Task: estimate the DFT-HSE06 result for a hydrogen interstitial in zincblende Si₀.₅Ge₀.₅ (an ordered alloy, charge 0, spin 1/2, about C3v symmetry, nucleus: Ge with 4 Si at 2.40 to 2.42 Å, 4.0 Å from the atom with the most spin, mean of 3 alike) (remark: this charge is never the stable one; probably depends on the cell's size; sensitive to the k-mesh; the isotropic part lacks core polarization).
Answer: isotropic ⁷³Ge hyperfine constant -3.11 MHz and ⁷³Ge axial hyperfine parameter b (defined by A∥ = a + 2b) -1.79 MHz

Task: estimate the r2SCAN on HSE06 geometries result for the germanium self-interstitial in germanium (at the measured lattice, charge +1, spin 1/2, about Cs symmetry, nucleus: Ge with 5 Ge at 2.41 to 2.82 Å, 5.13 Å from the atom with the most spin) (remark: this charge is never the stable one; the isotropic part lacks core polarization).
Answer: isotropic ⁷³Ge hyperfine constant -18.5 MHz and ⁷³Ge axial hyperfine parameter b (defined by A∥ = a + 2b) -1.89 MHz